Computed values

With DFT (PBE), we obtain for the (100) surface of Ge4Si (C2/m) (11.4 Å film, hydrogen-capped) (remark: doubtful: the cell's symmetry or starting geometry may have kept it from a lower structure) an EA of 3.50 eV.
With DFT (PBEsol), we obtain for the (0001) surface of ScSn3 (P63/mmc) (5.6 Å film) (remark: doubtful) a WF of 4.06 eV.